DFT results

Within PET-OMat-S (machine-learned potential), rhombohedral CdHg₃Sb₄As₄ [R3m, no. 160] (remark: doubtful: it relaxed to a cell whose proportions differ from the given one's by over 8%) is found to have a formation energy of 0.06 eV/atom. Within PET-OMAD-S (machine-learned potential), monoclinic WTiSiGe₃ [C2, no. 5] is found to have a formation energy of -0.31 eV/atom. HfCoZn [Cmcm] was studied in GGA-PBEsol, where its formation energy equals -0.40 eV/atom. Within PET-OMat-S (machine-learned potential), tetragonal SrAg₂S₂ [I4₁/amd, no. 141] is found to have a formation energy of -0.92 eV/atom. Within PET-OMat-S (machine-learned potential), Y2Zn2Te [P-6m2] is found to have a formation energy of -0.79 eV/atom. Within vdW-DF2, tetragonal RbKSn₂Sb₂ [P4mm, no. 99] is found to have a formation energy of -0.28 eV/atom. cubic LiCa₄B₃N₆ [Im3̄m, no. 229] was studied in SevenNet-0 (machine-learned potential), where its formation energy equals -1.21 eV/atom. Ga2AlN2As [P3m1] was studied in GGA-PBEsol, where its formation energy equals -0.43 eV/atom. TaPd2P2 [P-3m1] was studied in r²SCAN, where its formation energy equals -0.50 eV/atom. Within vdW-DF-C09, tetragonal Mg₄Pd₃In [P4/mmm, no. 123] is found to have a formation energy of -0.56 eV/atom. Within r2SCAN+SOC, monoclinic SnSi₃Ge₃C [Cm, no. 8] is found to have a formation energy of 0.29 eV/atom. Within HSE06+D3(BJ), trigonal ZrTi₂S₂Se₄ [P3m1, no. 156] is found to have a formation energy of -1.45 eV/atom. Sc2BiAsO6 [R3m] was studied in MS-B86bl, where its formation energy equals -2.24 eV/atom. monoclinic NbPt₂Ge₃ [Pm, no. 6] was studied in HSE, where its formation energy equals -0.46 eV/atom. Within OFR2, TiRuGe [P-6m2] is found to have a formation energy of -0.49 eV/atom. Within GGA-PBEsol, SbAlF6 [R-3] is found to have a formation energy of -2.87 eV/atom.